Simulation summary

hexagonal La2O3 in P-3m1, Bi on La's site, charge +2, on the O site with 4 La at 2.37 to 2.45 Å, atom: Bi with 6 O at 2.12 to 2.21 Å, part of the defect by r2SCAN -> net Bader charge on Bi in the ground state 2.43 e
HfO2:(Sc,Mo) in the polar Pca2₁ phase, on 12.5% and 6.25% of cation sites respectively, zero stress, single Hf26Sc4Mo2O64 SQS, single domain, axis 1 ∥ long axis, axis 3 ∥ P (fluorite reference) by HSE06 (remark: not checked against measurements) -> C11 276 GPa, C22 371 GPa, C33 379 GPa, C23 111 GPa, C13 64 GPa, C12 97 GPa
the reaction Sc(Me-amd)3(g) + SiHCl3(g) → ScSi(s) + 4 C2H2(g) + 4 HCN(g) + 13/2 H2(g) + N2(g) + 3 HCl(g), Me-amd: N,N'-dimethylacetamidinate by ωB97M(2) with measured sublimation enthalpies and rev-vdW-DF2's formation energy of the solid (remark: the same calculation in ωB97M-V missed its lab check) -> enthalpy of reaction at 298 K 19.59 eV
the gas-phase protolysis RhCl2F + HF → RhClF2 + HCl by ωB97M-V//ωB97X-D3(BJ) (remark: this method missed its lab check on transition metals' reaction enthalpies) -> 298 K reaction enthalpy 48.9 kJ/mol, ΔG of reaction at 100 °C and 1 bar 50.5 kJ/mol, ΔG of reaction at 200 °C and 1 bar 50.9 kJ/mol, ΔG of reaction at 300 °C and 1 bar 51.2 kJ/mol, ΔG of reaction at 400 °C and 1 bar 51.6 kJ/mol
isolated Sn adatom on Pd(111) at an A step (square microfacet) by transition-state theory on PBEsol (remark: the same calculation in r2SCAN+rVV10 missed its lab check on barriers) -> step-edge diffusion hop rate per path along the lower side of the step at 25 °C 220000 s⁻¹, step-edge diffusion hop rate per path along the lower side of the step at 100 °C 5.9e+06 s⁻¹, step-edge diffusion hop rate per path along the lower side of the step at 250 °C 2.5e+08 s⁻¹, step-edge diffusion hop rate per path along the lower side of the step at 400 °C 2e+09 s⁻¹
β-Ga2O3, Cl-Li pair (ClO–LiGa), charge +1, spin 1, on the Ga site with 4 O at a mean 1.84 Å and the O site with 3 Ga at a mean 1.91 Å, about Cs symmetry, nucleus: Cl with 1 Li at 2.24 Å and 2 Ga at 2.35 Å, part of the defect, 3.01 Å from the atom with the most spin by r²SCAN on HSE06 geometries (remark: the isotropic part lacks core polarization; in a test radical the isotropic part was over 25% off the all-electron value) -> Fermi contact term for ³⁵Cl 1.71 MHz, axial part b of the chlorine-35 hyperfine interaction (where A∥ = a + 2b) 2.07 MHz
amorphous In-Ga oxide (In:Ga = 2:1), O atom (bonded to 3 Ga; to 1 In and 2 Ga without the defect; 3.42 Å from the defect) at interstitial H (charge +1; as a hydroxyl; nearest metals Ga at 2.4 Å, In at 2.6 Å, Ga at 2.8 Å, Ga at 2.9 Å and In at 3.0 Å) by r2SCAN (remark: not checked against measurements; a learned potential made the glass; without the cell's charged background, about 0.2 eV higher per unit of positive charge; with the core hole its sign may differ) -> initial-state O 1s core-level shift (CLS) from the mean O binding energy in the defect-free film 0.52 eV, O 1s binding energy shift in the initial-state approximation, relative to the same atom without the defect 0.79 eV
tetragonal TiAl3 in I4/mmm, helium trapped by the titanium vacancy by RPBE on rescaled r²SCAN geometries (remark: not checked against measurements) -> log10 of the vacancy concentration per host atom required to trap 50% of the He at 100 °C -34.3, log10 of the vacancy concentration per host atom required to trap 50% of the He at 400 °C -19.2, log10 of the vacancy concentration per host atom required to trap 50% of the He at 800 °C -12.3
HBr-adsorbed rutile GeO2(110) (surface density 8.4 HBr nm⁻², no preadsorbed species), surface area of 1.07 nm² per cell by r²SCAN+rVV10 (remark: a rebuilt layer, which a real surface needn't reach; sensitive to the slab's thickness) -> mean net atomic charge (Bader) before modification, surface O that gains 1 added H neighbors -1.26 e, Q_Bader (mean, after modification) of surface O bonded to 1 added H -1.26 e, mean O–Ge back-bond length before modification, for back bonds that stay intact, surface O bonded to 1 of the added H 1.883 Å, post-modification average O–Ge back-bond distance (unbroken bonds) at surface O sites with 1 added H 1.942 Å
NiSi (MnP prototype), (111) twin boundary, F interstitial, areal solute density 1/1.14 nm⁻² by r2SCAN (remark: not checked against measurements; the cut leaves faces that lie above the crystal's plain ones) -> solute-induced change in the work of separation per solute atom in the Rice-Wang model, solute staying where cleavage leaves it (negative = embrittling) -2.22 eV, segregation-induced change in ideal work of fracture per unit area, solute staying at its as-cleaved site -0.31 J m-2, free-surface segregation energy of an interstitial solute in bulk NiSi, solute at its post-cleavage position without relocation (negative if favourable) -3.87 eV
SiH3(NMe2) adsorbed on a free monolayer of MoSe2, molecular adsorption, coverage 0.66 nm⁻² by HSE06-D3//r²SCAN+rVV10 (remark: not checked against measurements) -> E_ads (negative for stable adsorption) -0.65 eV
F-43m AlSb containing 2.7×10²⁰ cm⁻³ of Mg_Al defects (1.56% of Al sites), ordered array of neutral impurities with -43m local symmetry, at the pure host's r2SCAN+rVV10 lattice parameters by r2SCAN (remark: not checked against measurements) -> average distance from Mg to its nearest neighbors 2.743 Å, Mg off-center displacement 0.00 Å, average first-nearest-neighbor (1NN) distance at the host site prior to substitution 2.667 Å
cubic BAs, Be-H pair (Be_B–H_i), charge 0, Cs symmetry, atom: the defect's Be, with 1 H and 4 As as neighbours by r2SCAN -> Einstein frequency along the stiffest axis (all other atoms fixed) 754 1/cm, second-highest vibrational wavenumber from the single-atom partial Hessian (all other atoms frozen) 705 1/cm, single-atom vibrational frequency in the softest direction with all other atoms frozen 452 1/cm
cubic GaSb in F-43m, Fe substituting for Ga at the Sb core of a 30° Shockley partial, Burgers vector 1/6⟨112⟩, line along ⟨110⟩, glide plane (111), core structure: glide set, with its core atoms paired along the line, one defect per 17.3 Å of line by r2SCAN (remark: this method missed its lab check in Si; includes the potential of a charged line, which depends on the cell) -> dislocation binding energy of the defect with charge -1, positive if attractive 0.44 eV
non-crystalline GeS2, one CO molecule, at one cell's bottleneck, in a ring of 8 Ge and 8 S atoms, centred 2.48 Å from the nearest atom of the undisturbed glass, closest contact O to S 2.95 Å by rev-vdW-DF2 on r²SCAN+rVV10 geometries (remark: not checked against measurements; a learned potential made the glass) -> activation energy of permeability (peak of the lowest-barrier path across the glass, gas-phase reference) 0.47 eV, overall diffusion barrier along the optimal minimum-energy path (MEP) through the glass, referenced to the lowest-energy site 0.72 eV
diamond cubic Si, Zn-Cr pair (Zn_Si–Cr_i), charge 0, spin 2, about Cs symmetry, nucleus: Si with 4 Si at 2.33 to 2.42 Å and 1 Cr at 2.54 Å, 2.54 Å from the atom with the most spin, mean of 2 alike by HSE06 (remark: the isotropic part lacks core polarization) -> smallest-magnitude principal value of the ²⁹Si hyperfine tensor 6.02 MHz, ²⁹Si hyperfine parameter A2 (principal values ordered by magnitude) 6.85 MHz, silicon-29 hyperfine interaction along the principal axis of strongest coupling 9.18 MHz
amorphous Ga-Zn oxide (Ga:Zn = 5:1), Ga atom (bonded to 5 O; 3.67 Å from the defect) at interstitial H (charge -1; as H on metal; nearest metals Ga at 1.6 Å, Ga at 2.1 Å, Ga at 2.5 Å, Ga at 3.0 Å and Ga at 3.7 Å) by LAK on r²SCAN geometries (remark: such values missed their lab check; a learned potential made the glass; usually not the lowest form at this charge; includes a lasting rearrangement of the glass) -> C_Q (e²qQ/h) of ⁷¹Ga -27.5 MHz
hydroxylated α-cristobalite SiO2(101) (single silanols, 4.9 OH/nm²), band of the bend of CH bonded to two C and Hf (mixed with the C-C stretch of CH bonded to two C and Hf; the 2nd highest in wavenumber of 7 such; 2 modes per cell) at the reacting site after the step O-H* + Hf(MeCp)2Me(OMe) → O-Hf(MeCp)Me(OMe)* + MeCpH, in-plane cell area of 1.6 nm² by r²SCAN+rVV10 (remark: the product may have lower forms) -> portion of the band attributable to the stated motion 53 %
MgO in Fm-3m, F on O's site next to a vacancy of Mg, charge 0, spin 1/2, about C4v symmetry, nucleus: Mg with 6 O at 2.04 to 2.15 Å, 2.15 Å from the atom with the most spin, mean of 4 alike by PBEsol on HSE06 geometries (remark: HSE06, which gave the structure, may spread the hole too far; the isotropic part lacks core polarization) -> A_iso(²⁵Mg) 1.86 MHz, b(²⁵Mg) = (A∥ − a)/2 -0.11 MHz
clean (111) surface of platinum, surface Pt atom (bonded to 2 H and 9 Pt; 0.1 Å above the adsorbate-free surface's top heavy atom) beside reacted SiH4 (split into SiH (on Pt) and 3 × H (on Pt)), adsorption density 0.94 nm⁻² by PBEsol ΔSCF on r²SCAN+rVV10 geometries (remark: its lab check passed, but had no case like this; other products may be lower) -> Pt 4f7/2 core-level binding energy relative to EF (calibrated against one experimental peak) 70.98 eV, Pt 4f7/2 binding energy shift relative to the substrate peak -0.09 eV
amorphous HfO2 on monolayer WS2, O atom (bonded to 3 Hf at 2.01 to 2.28 Å; 2.4 Å from the defect's centre; 3.7 Å into the amorphous HfO2 from the interface) at an O vacancy (charge +2; 2.1 Å into the amorphous HfO2 from the interface) in a stack by r²SCAN ΔSCF on HSE06+D3(BJ) geometries (remark: atoms' shifts narrowly missed their lab check; one small model of the interface; includes a wider rearrangement of the stack) -> O 1s chemical shift from the average binding energy in the bulk-like region of the amorphous HfO2 in the absence of the defect 0.70 eV
(NH2 + H)/AlN(10-10) (1 NH2 per top Al site, 1 H per top N site), etch step *Al + *NH2 + HCl(g) → *Al-Cl + NH3(g) (HCl turning NH2 into NH3; once the site has reacted with 1 HCl), simulation cell of 0.93 nm² by r²SCAN+rVV10 (remark: includes the relief of any strain from the step before) -> interatomic distance between the newly bonded Al and Cl atoms in the product 2.31 Å
amorphous In-Ga-O with In:Ga = 1:5, Ga atom (neighbours O at 1.86, 1.92, 1.93 and 2.15 Å; H at 1.54 Å; nearest metal Ga at 3.04 Å; 1.54 Å from the defect) at interstitial H (charge -1; as H on metal; nearest metals Ga at 1.5 Å, Ga at 2.3 Å, Ga at 2.9 Å, Ga at 3.3 Å and In at 3.4 Å) by HSE06 ΔSCF on r²SCAN geometries (remark: not checked against measurements; a learned potential made the glass; usually not the lowest form at this charge; without the cell's charged background, about 0.2 eV higher per unit of positive charge) -> gallium 2p core-level binding energy minus its mean value in the film without defects -0.49 eV
hydroxylated monoclinic HfO2(-111), with 2.3 terminal OH, 2.3 bridging OH and 2.3 H2O per nm², reaction O-H* + Ta(NMe2)5 → O-Ta(NMe2)4* + HNMe2 (first ligand exchange), 1.31 nm² cell by r²SCAN+rVV10 -> zero-point vibrational energy (ZPVE) correction to the barrier height, measured from the adsorbed state -0.07 eV, ΔE_ZPE of the TS with respect to the separated reactants -0.07 eV, ZPE shift of the initial-state adsorption energy (before reaction) 0.00 eV, ZPE(separated products) − ZPE(separated reactants) 0.01 eV